Ba$_2$B$_6$O$_9$(OH)$_4$ (P2$_1$) by DFT-r2SCAN -> formation energy -2.44 eV per atom